## sapphire (alumina), Si dopant on an Al site, -1 charge state, 1 × 10²⁰ defects per cm³, at 300 K within the relaxation time approximation, excluding scattering by free carriers
HSE06 (partly with r²SCAN force constants) + T-matrix and Boltzmann transport results
remark: the same calculation in r2SCAN missed its lab check on dopants that give free carriers; the defect's scattering is probably a little low
phonon frequency (below which 50% of the heat is carried): 3.9 THz
phonon mean free path (below which 50% of the heat is carried): 48 nm

## GaAs (gallium arsenide), C dopant on a Ga site, neutral charge state, 1 unpaired electron, defect concentration 1 × 10²⁰ cm⁻³, T = 300 K, RTA
HSE06 (partly with r²SCAN force constants) + T-matrix and Boltzmann transport results
remark: the same calculation in r2SCAN missed its lab check; leaves out scattering by the defect's spin or reorientation; the change in the bonds probably reaches beyond the atoms calculated; from a small supercell, whose images affect the defect strongly
phonon frequency (below which 50% of the heat is carried): 1.5 THz
phonon mean free path (below which 50% of the heat is carried): 250 nm

## ZnInGaO4 (indium gallium zinc oxide) (R3m), P dopant on a Ga site, modeled as ordered, q = +2 defects at 1E20/cm³, 300 K, single-mode relaxation-time approximation, no phonon scattering by electrons or holes
PBEsol (partly with r²SCAN force constants) + T-matrix and Boltzmann transport results
remark: the same calculation in r2SCAN missed its lab check on dopants that give free carriers; the defect's scattering is probably a little low; the real, disordered material conducts heat much less well
phonon frequency (below which 50% of the heat is carried): 1.4 THz
phonon mean free path (below which 50% of the heat is carried): 220 nm

## 4H-silicon carbide, As dopant on a Si site, 4H phase, silicon k position, q = +1, 1×10²⁶ defects/m³, 300 K, relaxation-time approx., no scattering by free electrons or holes
r²SCAN + T-matrix and Boltzmann transport results
remark: this method missed its lab check on dopants that give free carriers; the defect's scattering is probably a little low
phonon frequency (below which 50% of the heat is carried): 3.3 THz
phonon mean free path (below which 50% of the heat is carried): 1100 nm

## Si (silicon), N on a lattice site, defect charge -1, N in a relaxed off-site position, scattering by free carriers excluded, 1e20 defects per cm³, at 300 K within the RTA
PBEsol (partly with r²SCAN force constants) + T-matrix and Boltzmann transport results
remark: the same calculation in r2SCAN missed its lab check on dopants that give free carriers; from a small supercell, whose images affect the defect strongly; sensitive to a small gap between the defect's levels
phonon frequency (below which 50% of the heat is carried): 1.3 THz
phonon mean free path (below which 50% of the heat is carried): 1200 nm

## GaN (gallium nitride), Y dopant on a Ga site, BTE-RTA at 300 K, neutral defect density of 1e20 cm^-3
HSE06 (partly with r²SCAN force constants) + T-matrix and Boltzmann transport results
remark: the same calculation in r2SCAN missed its lab check; from a small supercell, whose images affect the defect strongly
phonon frequency (below which 50% of the heat is carried): 2.3 THz
phonon mean free path (below which 50% of the heat is carried): 370 nm

## alpha-gallium oxide (R-3c), Li in an interstitial position, +1 charge state, 1 × 10²⁰ defects per cm³, at 300 K within the relaxation time approximation, excluding scattering by free carriers
r²SCAN + T-matrix and Boltzmann transport results
remark: this method missed its lab check on dopants that give free carriers; the defect's scattering is probably a little low
phonon frequency (below which 50% of the heat is carried): 2.5 THz
phonon mean free path (below which 50% of the heat is carried): 69 nm

## beta-silicon nitride (P63/m), Zr dopant on a Si site, BTE-RTA at 300 K, neutral defect density of 1e20 cm^-3
PBEsol (partly with r²SCAN force constants) + T-matrix and Boltzmann transport results
remark: the same calculation in r2SCAN missed its lab check; may not be converged in the phonon mesh; this method makes the pure crystal's conductivity far too high
phonon frequency (below which 50% of the heat is carried): 3.1 THz
phonon mean free path (below which 50% of the heat is carried): 66 nm

## C (carbon) (Fd-3m), Zn in an interstitial position, +2 charge state, 1 × 10²⁰ defects per cm³, at 300 K within the relaxation time approximation, excluding scattering by free carriers
PBEsol (partly with r²SCAN force constants) + T-matrix and Boltzmann transport results
remark: the same calculation in r2SCAN missed its lab check on dopants that give free carriers; may not be converged in the phonon mesh; from a small supercell, whose images affect the defect strongly
phonon frequency (below which 50% of the heat is carried): 9.8 THz
phonon mean free path (below which 50% of the heat is carried): 110 nm

## BN (boron nitride) (F-43m), Mo dopant on a B site, within the relaxation time approximation at 300 K, 1 × 10^20 defects per cm^3, each with charge +1 and 2 unpaired electrons, no scattering by free carriers
r²SCAN + T-matrix and Boltzmann transport results
remark: this method missed its lab check on dopants that give free carriers; the defect's scattering is probably a little low; leaves out scattering by the defect's spin or reorientation
phonon frequency (below which 50% of the heat is carried): 12 THz
phonon mean free path (below which 50% of the heat is carried): 93 nm

## monoclinic hafnium oxide, Fe in an interstitial position, within the relaxation time approximation at 300 K, 1 × 10^20 defects per cm^3, each with charge +3 and 3 unpaired electrons, no scattering by free carriers
r²SCAN + T-matrix and Boltzmann transport results
remark: this method missed its lab check on dopants that give free carriers; the defect's scattering is probably a little low; leaves out scattering by the defect's spin or reorientation; the host's anharmonic force constants fit less well than usual
phonon frequency (below which 50% of the heat is carried): 2.1 THz
phonon mean free path (below which 50% of the heat is carried): 38 nm

## cubic BAs (F-43m), N on As's site, charge -1, 1 unpaired electron, N relaxed off the site, no free-carrier scattering, 1e20 defects/cm³, 300 K, relaxation-time approximation
r²SCAN + T-matrix and Boltzmann transport results
remark: this method missed its lab check on dopants that give free carriers; leaves out scattering by the defect's spin or reorientation
phonon frequency (below which 50% of the heat is carried): 2.8 THz
phonon mean free path (below which 50% of the heat is carried): 310 nm

## rutile tin dioxide (P42/mnm), Nb dopant on a Sn site, +1 charge state, 1 × 10²⁰ defects per cm³, at 300 K within the relaxation time approximation, excluding scattering by free carriers
PBEsol (partly with r²SCAN force constants) + T-matrix and Boltzmann transport results
remark: the same calculation in r2SCAN missed its lab check on dopants that give free carriers; the defect's scattering is probably a little low; the change in the bonds probably reaches beyond the atoms calculated
phonon frequency (below which 50% of the heat is carried): 2.9 THz
phonon mean free path (below which 50% of the heat is carried): 64 nm

## ZnO (zinc oxide), vanadium dopant on a Zn site, +3 charge state, 1 × 10²⁰ defects per cm³, at 300 K within the relaxation time approximation, excluding scattering by free carriers
HSE06 (partly with r²SCAN force constants) + T-matrix and Boltzmann transport results
remark: the same calculation in r2SCAN missed its lab check on dopants that give free carriers; the defect's scattering is probably a little low
phonon frequency (below which 50% of the heat is carried): 1.5 THz
phonon mean free path (below which 50% of the heat is carried): 220 nm

## zinc-blende GeSi, Hf dopant on a Ge site, modeled as ordered, 1 x 10^20 uncharged defects per cm^3, with off-centering of the hafnium atom, within the RTA at 300 K
HSE06 (partly with r²SCAN force constants) + T-matrix and Boltzmann transport results
remark: the same calculation in r2SCAN missed its lab check; from a small supercell, whose images affect the defect strongly; the real, disordered material conducts heat much less well
phonon frequency (below which 50% of the heat is carried): 1.2 THz
phonon mean free path (below which 50% of the heat is carried): 170 nm

## InAs (indium arsenide), F dopant on an As site, defect charge +2, F in a relaxed off-site position, scattering by free carriers excluded, 1e20 defects per cm³, at 300 K within the RTA
PBEsol (partly with r²SCAN force constants) + T-matrix and Boltzmann transport results
remark: the same calculation in r2SCAN missed its lab check on dopants that give free carriers; the defect's scattering is probably a little low; the host's gap nearly or wholly closes in this functional; rough, as a distortion around the defect is nearly unstable
phonon frequency (below which 50% of the heat is carried): 0.70 THz
phonon mean free path (below which 50% of the heat is carried): 180 nm

## zinc-blende GaP (F-43m), Na on Ga's site, charge -2, no free-carrier scattering, 1e20 defects/cm³, 300 K, relaxation-time approximation
r²SCAN + T-matrix and Boltzmann transport results
remark: this method missed its lab check on dopants that give free carriers; the defect's scattering is probably a little low
phonon frequency (below which 50% of the heat is carried): 1.4 THz
phonon mean free path (below which 50% of the heat is carried): 400 nm

## diamond-cubic Ge (Fd-3m), interstitial C, charge +1, 1 unpaired electron, no free-carrier scattering, 1e20 defects/cm³, 300 K, relaxation-time approximation
HSE06 (partly with r²SCAN force constants) + T-matrix and Boltzmann transport results
remark: the same calculation in r2SCAN missed its lab check on dopants that give free carriers; leaves out scattering by the defect's spin or reorientation; rough, as its electronic state depends on the k-points
phonon frequency (below which 50% of the heat is carried): 0.98 THz
phonon mean free path (below which 50% of the heat is carried): 900 nm

## AlAs (aluminum arsenide), H in an interstitial position, -1 charge state, 1 × 10²⁰ defects per cm³, at 300 K within the relaxation time approximation, excluding scattering by free carriers
r²SCAN + T-matrix and Boltzmann transport results
remark: this method missed its lab check on dopants that give free carriers; the defect's scattering is probably a little low
phonon frequency (below which 50% of the heat is carried): 1.7 THz
phonon mean free path (below which 50% of the heat is carried): 380 nm

## B3 aluminum phosphide, Cu in an interstitial position, +1 charge state, 1 × 10²⁰ defects per cm³, at 300 K within the relaxation time approximation, excluding scattering by free carriers
HSE06 (partly with r²SCAN force constants) + T-matrix and Boltzmann transport results
remark: the same calculation in r2SCAN missed its lab check on dopants that give free carriers; the defect's scattering is probably a little low
phonon frequency (below which 50% of the heat is carried): 3.3 THz
phonon mean free path (below which 50% of the heat is carried): 90 nm

## InP (indium phosphide), Si dopant on a P site, -1 charge state, 1 × 10²⁰ defects per cm³, at 300 K within the relaxation time approximation, excluding scattering by free carriers
PBEsol (partly with r²SCAN force constants) + T-matrix and Boltzmann transport results
remark: the same calculation in r2SCAN missed its lab check on dopants that give free carriers; the defect's scattering is probably a little low; the change in the bonds probably reaches beyond the atoms calculated
phonon frequency (below which 50% of the heat is carried): 1.3 THz
phonon mean free path (below which 50% of the heat is carried): 510 nm

## bixbyite In2O3 (Ia-3), Rh on In's site, S6-symmetric In site, neutral, 1e20 defects/cm³, 300 K, relaxation-time approximation
HSE06 (partly with r²SCAN force constants) + T-matrix and Boltzmann transport results
remark: the same calculation in r2SCAN missed its lab check
phonon frequency (below which 50% of the heat is carried): 1.5 THz
phonon mean free path (below which 50% of the heat is carried): 120 nm

## baddeleyite (zirconia), F dopant on an O site, O_3c site, defect charge +1, N_def = 1×10²⁰ cm⁻³, scattering by carriers omitted, BTE-RTA, 300 K
r²SCAN + T-matrix and Boltzmann transport results
remark: this method missed its lab check on dopants that give free carriers; the defect's scattering is probably a little low; the host's anharmonic force constants fit less well than usual
phonon frequency (below which 50% of the heat is carried): 2.8 THz
phonon mean free path (below which 50% of the heat is carried): 28 nm

## MgO (magnesium oxide), Al in an interstitial position, +3 charge state, 1 × 10²⁰ defects per cm³, at 300 K within the relaxation time approximation, excluding scattering by free carriers
r²SCAN + T-matrix and Boltzmann transport results
remark: this method missed its lab check on dopants that give free carriers; the defect's scattering is probably a little low
phonon frequency (below which 50% of the heat is carried): 5.9 THz
phonon mean free path (below which 50% of the heat is carried): 23 nm

## AlN (aluminum nitride), C dopant on an Al site, defect charge -1, C in a relaxed off-site position, scattering by free carriers excluded, 1e20 defects per cm³, at 300 K within the RTA
HSE06 (partly with r²SCAN force constants) + T-matrix and Boltzmann transport results
remark: the same calculation in r2SCAN missed its lab check on dopants that give free carriers; the defect's scattering is probably a little low
phonon frequency (below which 50% of the heat is carried): 3.3 THz
phonon mean free path (below which 50% of the heat is carried): 560 nm

## wurtzite BeO (P63mc), C on Be's site, charge +2, no free-carrier scattering, 1e20 defects/cm³, 300 K, relaxation-time approximation
r²SCAN + T-matrix and Boltzmann transport results
remark: this method missed its lab check on dopants that give free carriers; the defect's scattering is probably a little low
phonon frequency (below which 50% of the heat is carried): 6.3 THz
phonon mean free path (below which 50% of the heat is carried): 110 nm